Ba2SbZnN [No. 123] was studied in DFT (LDA), where its ΔHf equals -0.47 eV per atom.

Within DFT (LDA), YCoRuP2 [No. 22] is found to have a density of states N(E) averaged over approximately EF ± 0.4 eV of 0.496 states/eV per atom.